| Compound | Symmetry | Case | Theory | Result |
|---|---|---|---|---|
| Ba2CuOsO6 | I4/m | (213) surface | r²SCAN | γ_surf 0.68 J/m2 |
| AlPSZn | R3m, rhombohedral | - | r²SCAN | volume per atom 20.4 Å³ per atom |